Calculated properties

fluorinated rutile SnO2(110) (9.3 F/nm²), reaction Sn(acac)3* + F* + Sn(acac)2(g) → Sn(acac)4* + SnF(acac)(g) at a top Sn atom (originally bonded to 5 O and 1 F), in-plane supercell area: 1.29 nm2 by RPBE//r2SCAN+rVV10 (remark: not checked against measurements; a state may be metastable; crowded by its periodic images; sensitive to the slab's thickness) => reaction energy of the ligand's uptake -0.51 eV
α-AlF3(01-12), 5c site, reaction Al(CO)* + CO(g) → Al(CO)2* at a top Al atom (originally bonded to 5 F), in-plane supercell area: 1.92 nm2 by r2SCAN+rVV10 (remark: not checked against measurements; a state may be metastable) => reaction energy of the ligand's uptake 1.69 eV
MgCl2(10-14) facet, reaction Mg* + Cl* + CH4(g) → Mg(CH3)* + HCl(g) at a top Mg atom (originally bonded to 5 Cl), in-plane supercell area: 1.56 nm2 by r2SCAN+rVV10 (remark: not checked against measurements) => reaction energy of the ligand's uptake 2.84 eV
fluorinated α-Al2O3(0001), with 10.2 F per nm², reaction Al* + F* + Hacac(g) → Al(acac)* + HF(g) at a top Al atom (originally bonded to 3 F and 3 O), in a rebuilt form of the surface, 1.37 nm² cell by r2SCAN+rVV10 (remark: not checked against measurements; the starting site has a lower form; the surface has many rebuilt forms, and lower ones may exist) => reaction energy of the ligand's uptake -1.65 eV
chlorinated monoclinic HfO2(-111) surface at a Cl coverage of 9.2 nm⁻², reaction HfBr2* + Cl* + HBr(g) → HfBr3* + HCl(g) at a top Hf atom (originally bonded to 4 O and 3 Cl), in-plane supercell area: 1.31 nm2 by ωB97M-V//r2SCAN+rVV10 (remark: not checked against measurements; includes the strain of a crowded layer; may include a rearrangement of the surface) => reaction energy of the ligand's uptake 0.02 eV
fluorinated anatase TiO2(101) at 10.3 F/nm², reaction Ti* + F* + Hhfac(g) → Ti(hfac)* + HF(g) at a top Ti atom (originally bonded to 4 O and 2 F), in-plane supercell area: 1.16 nm2 by r2SCAN+rVV10 (remark: not checked against measurements) => reaction energy of the ligand's uptake 0.13 eV
HfF4(100) with one added HfF4 unit, reaction HfBr* + F* + HBr(g) → HfBr2* + HF(g) at the added Hf atom (originally bonded to 6 F), in-plane supercell area: 1.52 nm2 by rev-vdW-DF2//r2SCAN+rVV10 (remark: not checked against measurements) => reaction energy of the ligand's uptake 0.25 eV
fluorine-terminated bixbyite-type In2O3(111) with a F surface density of 3.4 nm⁻², reaction In* + NH3(g) → In(NH3)* at a top In atom (originally bonded to 3 O and 3 F), in-plane supercell area: 1.78 nm2 by r2SCAN+rVV10 (remark: not checked against measurements; a state may be metastable) => reaction energy of the ligand's uptake -0.86 eV
SnF4(001) facet, reaction SnCl* + F* + HCl(g) → SnCl2* + HF(g) at a top Sn atom (originally bonded to 6 F), in-plane supercell area: 1.65 nm2 by ωB97M-V//r2SCAN+rVV10 (remark: not checked against measurements; a state may be metastable) => reaction energy of the ligand's uptake 0.39 eV
fluorinated β-Ga2O3(010) with 11.6×10¹⁴ F/cm², reaction Ga(CH3)2* + F* + Al(CH3)3(g) → Ga(CH3)3* + AlF(CH3)2(g) at a top Ga atom (originally bonded to 3 F and 2 O), in-plane supercell area: 1.37 nm2 by rev-vdW-DF2//r2SCAN+rVV10 (remark: not checked against measurements; a state may be metastable; the surface is metastable, as it has a lower form) => reaction energy of the ligand's uptake -0.25 eV
bare monoclinic HfO2(-111), reaction Hf(CF3COO)2* + CF3COOH(g) → Hf(CF3COO)3* + H* (on O) at a top Hf atom (originally bonded to 6 O), 1.31 nm² cell by rev-vdW-DF2//r2SCAN+rVV10 (remark: not checked against measurements; a state may be metastable) => reaction energy of the ligand's uptake -1.93 eV
Mo(110) + adatom, reaction Mo(CO)4* + CO(g) → Mo(CO)5* at the added Mo atom (originally bonded to 4 Mo), in-plane supercell area: 1.75 nm2 by rev-vdW-DF2//r2SCAN+rVV10 (remark: not checked against measurements; a ligand lies nearer to the terrace than to the adatom; a state may be metastable) => reaction energy of the ligand's uptake -2.20 eV
MgF2(110) facet, reaction Mg* + F* + SiBr4(g) → MgBr* + SiFBr3(g) at a top Mg atom (originally bonded to 5 F), in-plane supercell area: 1.58 nm2 by RPBE//r2SCAN+rVV10 (remark: not checked against measurements; a state may be metastable) => reaction energy of the ligand's uptake 0.81 eV
LaF3(0001) facet, reaction La* + PMe3(g) → La(PMe3)* at a top La atom (originally bonded to 9 F), in-plane supercell area: 1.33 nm2 by r2SCAN+rVV10 (remark: not checked against measurements) => reaction energy of the ligand's uptake -0.93 eV
a-SiO2 with an areal fluorine density of 4.1×10¹⁴ cm⁻², reaction Si* + F* + H(Me2amd)(g) → Si(Me2amd)* + HF(g) (Me2amd = N,N'-dimethylacetamidinate) at a top Si atom (originally bonded to 3 O and 1 F), in-plane supercell area: 1.45 nm2 by rev-vdW-DF2//r2SCAN+rVV10 (remark: not checked against measurements; a state may be metastable; one patch of a glass that a learned potential made) => reaction energy of the ligand's uptake 0.45 eV
bare (111) facet of bixbyite-structured Y2O3, reaction Y(HCOO)* + HCOOH(g) → Y(HCOO)2* + H* (on O) at a top Y atom (originally bonded to 5 O), in-plane supercell area: 1.94 nm2 by rev-vdW-DF2//r2SCAN+rVV10 (remark: not checked against measurements; a state may be metastable) => reaction energy of the ligand's uptake -2.05 eV